Crystal & System & Functional & Remark & Hf 4f7/2 BE (vs. E_vac of the adsorbate-free surface, one-point calibration to experiment) [eV] \\
\hline
hydroxylated monoclinic HfO2(-111), with 2.3 terminal OH and 2.3 bridging OH per nm² & surface Hf atom (bonded to 6 O, and to O of the adsorbate; 1.6 Å below the adsorbate-free surface's top heavy atom) beside intact adsorbed SiMe3(OMe), coverage 0.76 per nm² & HSE06 ΔSCF on r²SCAN+rVV10 geometries & its lab check passed, but had no case like this; its calibration, in a metal, may not carry over; at best metastable, as a reacted form is lower; less sure for a transition metal in a compound & 21.61 \\
hydroxylated α-cristobalite SiO2(101) (single silanols, 4.9 OH/nm²) & Hf atom (in Cl2H2HfN; bonded to N and 2 Cl, and to 2 O of the surface) of the adsorbed product of the step O-HfCl3* + NH3 → O-HfCl2(NH2)* + HCl (earlier: HfCl4 binds at O-H and loses Cl as HCl), at a coverage of 0.61/nm² & PBEsol ΔSCF on r²SCAN+rVV10 geometries & its lab check passed, but had no case like this; its calibration, in a metal, may not carry over; the product may have lower forms; less sure for a transition metal in a compound & 22.60 \\